At the PBEsol+U level, EuMoO4 in I41/a, no. 88 shows a frequency of the most intense IR-active phonon of 794 cm-1, a highest infrared intensity among the vibrational modes of 2349 km/mol, a total intensity of the IR-active modes of 4208 km/mol and a highest polar LO phonon frequency of 895 cm-1.

At the r²SCAN+SOC level, electron carriers in Ca2TiO4 in Fddd, no. 70 shows an absolute Seebeck coefficient S(T = 600 K) at doping level N = 1e+18 cm⁻³ of -538 μV/K, an absolute Seebeck coefficient S(T = 600 K) at doping level N = 1e+19 cm⁻³ of -342 μV/K, an absolute Seebeck coefficient S(T = 600 K) at doping level N = 1e+20 cm⁻³ of -160 μV/K and an absolute Seebeck coefficient S(T = 600 K) at doping level N = 1e+21 cm⁻³ of -47 μV/K.